Calculations on NbP (niobium monophosphide) (space group I4_1md, tetragonal) (calculated at 600 K) with r2SCAN yield a median free path (heat carriers) of 64 nm, a median speed (heat carriers) of 3.9 km/s and a median lifetime (heat carriers) of 14 ps.

With r2SCAN, we obtain for Co2B (dicobalt boride) (space group I4/mcm, tetragonal) (calculated at 300 K) a median free path (heat carriers) of 36 nm, a median speed (heat carriers) of 3.7 km/s and a median lifetime (heat carriers) of 8.8 ps.

Calculations on the tungsten molybdenum selenide WMoSe4 (space group P-3m1, trigonal) (calculated at 600 K) with r²SCAN+rVV10 yield a median free path (heat carriers) of 64 nm, a median speed (heat carriers) of 2.7 km/s and a median lifetime (heat carriers) of 21 ps.

Calculations on GeAsS (space group Pnna, orthorhombic) (calculated at 600 K) with r²SCAN+rVV10 yield a median free path (heat carriers) of 33 nm, a median speed (heat carriers) of 2.1 km/s and a median lifetime (heat carriers) of 17 ps.

With r2SCAN, we obtain for β-zirconium monosilicide (space group Cmcm, orthorhombic) (calculated at 600 K) a median free path (heat carriers) of 53 nm, a median speed (heat carriers) of 3.9 km/s and a median lifetime (heat carriers) of 11 ps.

Calculations on γ-WFe2O6 (calculated at 600 K) with r²SCAN+U yield a median free path (heat carriers) of 16 nm, a median speed (heat carriers) of 3.0 km/s and a median lifetime (heat carriers) of 3.6 ps.

With r²SCAN+U, we obtain for SnFeSbO6 (space group P4_2nm, tetragonal) (calculated at 600 K) a median free path (heat carriers) of 34 nm, a median speed (heat carriers) of 3.7 km/s and a median lifetime (heat carriers) of 7.6 ps.

Calculations on the lanthanum chromium selenide LaCrSe3 (space group Pnma, orthorhombic) (calculated at 600 K) with r2SCAN yield a median free path (heat carriers) of 9.4 nm, a median speed (heat carriers) of 2.2 km/s and a median lifetime (heat carriers) of 4.1 ps.

With r²SCAN+U, we obtain for Y2FeAlO6 (space group P21/c) (at 600 K) a median free path (heat carriers) of 25 nm, a median speed (heat carriers) of 4.0 km/s and a median lifetime (heat carriers) of 5.0 ps.

Calculations on In2NiGeO6 (space group R3, rhombohedral) (calculated at 600 K) with r²SCAN+U yield a median free path (heat carriers) of 37 nm, a median speed (heat carriers) of 3.3 km/s and a median lifetime (heat carriers) of 8.8 ps.

Calculations on BaAl2Se2S2 (space group Cccm) (at 300 K) with r²SCAN+rVV10 yield a median free path (heat carriers) of 22 nm, a median speed (heat carriers) of 2.0 km/s and a median lifetime (heat carriers) of 12 ps.

Calculations on BaSi2-type barium digermanide (calculated at 600 K) with r2SCAN yield a median free path (heat carriers) of 9.6 nm, a median speed (heat carriers) of 1.7 km/s and a median lifetime (heat carriers) of 5.3 ps.

Calculations on the copper scandium selenide CuSc5Se8 (space group F-43m, cubic) (calculated at 600 K) with r2SCAN yield a median free path (heat carriers) of 32 nm, a median speed (heat carriers) of 2.1 km/s and a median lifetime (heat carriers) of 12 ps.

Calculations on MnCu2SiS4 (space group I-42m, tetragonal) (calculated at 300 K) with r2SCAN yield a median free path (heat carriers) of 130 nm, a median speed (heat carriers) of 2.7 km/s and a median lifetime (heat carriers) of 40 ps.

Calculations on ZnY2Se4 spinel (calculated at 300 K) with r²SCAN+rVV10 yield a median free path (heat carriers) of 74 nm, a median speed (heat carriers) of 2.1 km/s and a median lifetime (heat carriers) of 31 ps.

Calculations on ZnB2O4 (zinc metaborate) (space group C2/c, monoclinic) (calculated at 300 K) with r2SCAN yield a median free path (heat carriers) of 8.7 nm, a median speed (heat carriers) of 3.9 km/s and a median lifetime (heat carriers) of 2.8 ps.

Calculations on HgBeS2 (space group Pna21) (at 600 K) with r2SCAN yield a median free path (heat carriers) of 13 nm, a median speed (heat carriers) of 1.9 km/s and a median lifetime (heat carriers) of 7.6 ps.

With r²SCAN+rVV10, we obtain for InGeSe (space group R-3m, rhombohedral) (calculated at 600 K) a median free path (heat carriers) of 41 nm, a median speed (heat carriers) of 1.8 km/s and a median lifetime (heat carriers) of 23 ps.

With r²SCAN+rVV10, we obtain for intermetallic SrCaZnBi2 (space group Cmc2_1, orthorhombic) (calculated at 600 K) a median free path (heat carriers) of 10 nm, a median speed (heat carriers) of 1.7 km/s and a median lifetime (heat carriers) of 6.6 ps.

With r2SCAN, we obtain for intermetallic WRu7 (space group P-6m2, hexagonal) (calculated at 600 K) a median free path (heat carriers) of 14 nm, a median speed (heat carriers) of 2.3 km/s and a median lifetime (heat carriers) of 7.1 ps.

With r2SCAN, we obtain for Ca2AlNbO6 (space group P21/c) (at 300 K) a median free path (heat carriers) of 33 nm, a median speed (heat carriers) of 4.1 km/s and a median lifetime (heat carriers) of 6.9 ps.

Calculations on the scandium tungsten nitride ScWN3 (space group P2_1/m, monoclinic) (calculated at 600 K) with r2SCAN yield a median free path (heat carriers) of 16 nm, a median speed (heat carriers) of 3.0 km/s and a median lifetime (heat carriers) of 5.5 ps.

Calculations on the bismuth indium oxide BiInO4 (space group P2/c, monoclinic) (calculated at 600 K) with r2SCAN yield a median free path (heat carriers) of 25 nm, a median speed (heat carriers) of 2.4 km/s and a median lifetime (heat carriers) of 8.9 ps.

With r²SCAN+rVV10, we obtain for Cr2Se3S (space group P3m1, trigonal) (calculated at 300 K) a median free path (heat carriers) of 110 nm, a median speed (heat carriers) of 2.8 km/s and a median lifetime (heat carriers) of 30 ps.